* trinickel silicide [Pm-3m, cubic], interstitial gallium atom (Ga_i): optB86b-vdW on r²SCAN geometries (remark: not checked against measurements; it pushes an atom of Si off its site) dissolution energy of Ga, referenced to bulk Ga 3.16 eV
* adsorbate-free β-Si3N4(0001), Ru atom (bonded to 7 C, and to N and Si of the surface) of intact adsorbed RuCp2, coverage 0.67 per nm²: HSE06 ΔSCF on r²SCAN+rVV10 geometries (remark: not checked against measurements; the surface is metastable, as it has a lower form; partly dissociated, with a bond stretched by over 18%; less sure, as electrons probably drifted into a level that the hole pulls down; less sure for a transition metal in a compound) core-level Ru 3d5/2 binding-energy shift (relative to Ru bonded to 10 C in gaseous RuCp2) 0.95 eV
* initially clean Ge(100)-p(2×2) (asymmetric dimers) with 0.8 HF/nm² added, recoil ejection of H from the surface, kick along the outward normal to the H atom, which has 1 H-Ge bond to the surface and lies 0.14 Å below the highest atom, 1.28 nm² cell at 0 K, one trajectory after a recoil of 3.259 eV: r²SCAN molecular dynamics ΔE_pot(t = 2.29 fs) 1.04 eV, ΔE_pot(t = 5.35 fs) 2.29 eV, ΔE_pot(t = 9.99 fs) 2.79 eV, ΔE_pot(t = 16.61 fs) 3.00 eV
* P6_3mc ZnO with a substitutional Ta_Zn concentration of 5.9×10²⁰ cm⁻³ (1.39% of Zn sites), periodic array of neutral dopants, at the undoped r2SCAN lattice, site symmetry 3m: r²SCAN (remark: the same calculation in HSE06 missed its lab check; another form is close in energy, and other methods may prefer it) spin–orbit coupling (SOC) correction to the optical mass for rigid-band filling of the pure host to the same electron density 0.0 %
* homoepitaxial Pd adatom at a close-packed step on Pd(100): RPBE (remark: the slab's magnetism may be an artefact) total-energy difference, adatom at the base of the step minus adatom on the terrace -0.245 eV
* amorphous Al2O3 on β-Ga2O3(-201), added F atom (bonded to 3 Al at 1.77 to 1.95 Å; 0.5 Å into the amorphous Al2O3 from the interface) at an O vacancy with added 2 F (charge 0; 0.9 Å into the amorphous Al2O3 from the interface) in a stack: PBEsol ΔSCF on HSE06 geometries (remark: atoms' shifts narrowly missed their lab check; one small model of the interface; the glass has partly ordered) core-level F 1s binding energy (from the valence band maximum of β-Ga2O3, calibrated to one measured line) 684.90 eV
* OH-terminated α-cristobalite SiO2(101) with 4.9 single Si-OH groups per nm², band of the O-H stretch of weakly hydrogen-bonded OH bonded to Si (3 modes per cell) at the reacting site after the step O-SiMe3* + Si2Cl6 → O-Si(SiCl3)Cl2* + SiMe3Cl (earlier: SiMe3(NMe2) binds at O-H and loses NMe2 as HNMe2; SiCl3 = trichlorosilyl), 1.6 nm² cell: r²SCAN+rVV10 (remark: such values missed their lab check in r2SCAN+rVV10; the product may have lower forms) harmonic vibrational frequency (intensity-weighted average) 3755 cm⁻¹, harmonic wavenumber ν̃ of the deuterated analogue (D instead of H) 2735 cm⁻¹
* threefold-coordinated Ga atom with one dangling bond and three N neighbours, near the interface between SiO2 and the polar faces of GaN, 0.7 Å into the GaN from interface 1, the Ga face, (0001), of GaN against SiO2, total charge 0, reaction: among the atoms of Ga-F + H2O, a step that breaks Ga-O, Ga-F and O-H and forms Ga-O, Ga-O and F-H: RPBE (remark: one path at one site in one model; an end point may not be fully relaxed; may include a change elsewhere in the stack; not checked against measurements) energy of the reaction's starting structure, taking the isolated uncharged passivated site plus H2O in vacuum as zero -0.74 eV
* ruthenium monosilicide [Pm-3m, cubic], Br bound to the Si vacancy, Br next to 8 Ru and 6 Si: r²SCAN (remark: not checked against measurements; the small cell strains the interstitial, raising its energy) ZPE-uncorrected E_bind(Br_i–vacancy) with attraction taken as positive 5.77 eV, ZPE-corrected binding energy of interstitial bromine to the vacancy (positive for attraction) 5.78 eV
* alpha-aluminum(III) oxide [R-3c, rhombohedral], interstitial tantalum atom (Ta_i), charge -1, spin 1, about C1 symmetry, nucleus: Al with 3 O at 1.78 to 1.90 Å, 2.61 Å from the atom with the most spin: DD-PBE0 on HSE06 geometries (remark: this charge is never the stable one; the ground state is unsure; the isotropic part lacks core polarization) ²⁷Al isotropic hyperfine coupling constant 44.8 MHz, ²⁷Al anisotropic hyperfine constant b (A∥ = a + 2b) 6.56 MHz
* As at the bcc Mo Σ9 (114)[1-10] symmetric tilt GB, substituting on the most compressed Mo site, one solute atom per 0.84 nm²: r²SCAN (remark: this method missed its lab check) dopant or impurity segregation energy, bulk Mo substitutional site as zero (negative if trapped) -1.60 eV
* amorphous In-Ga-Zn oxide (In:Ga:Zn = 1:1:2), O vacancy holding one H (charge 0; with one electron trapped on metals): HSE06 on r²SCAN geometries (remark: not checked against measurements; a learned potential made the glass; such forms are almost never the stable ones; some sites may ionize in a larger cell; some sites have a separate and much higher structure than the next lower charge's) mean overall electron spin resonance rms line width due to In, Ga and H hyperfine structure across 22 sites 297.5 mT, SD of the complete ESR hyperfine pattern from In, Ga and H (minimum of 22 sites) 19.4 mT, SD of the complete ESR hyperfine pattern from In, Ga and H (maximum of 22 sites) 663.7 mT, 1σ spread over 22 sites in the rms width of the full EPR spectrum due to In, Ga and H hyperfine splittings 217.4 mT